Simulation summary

fluorinated monoclinic ZrO2(-111), with 18.0 F per nm², reaction Zr(OCH3)2* + F* + Si(CH3)3(OCH3)(g) → Zr(OCH3)3* + SiF(CH3)3(g) at a top Zr atom (originally bonded to 6 F; already out on the surface, 6.4 Å from its lattice site), in a rebuilt form of the surface, 1.33 nm² cell by r2SCAN+rVV10 (remark: not checked against measurements; includes a rearrangement of the surface; the surface has many rebuilt forms, and lower ones may exist; the surface is metastable, as it has a lower form) -> ligand uptake energy (negative = exothermic) -0.28 eV
tin substituted for aluminum at the (112)[1-10] symmetrical tilt grain boundary in theta-CuAl<sub>2</sub>, A = 0.83 nm² per solute by RPBE (remark: not checked against measurements; the fracture surfaces are metastable) -> effect of solute on work of separation, per solute atom, Rice-Wang (positive = cohesion-enhancing, negative = embrittling), ground-state solute site on either fracture surface -1.12 eV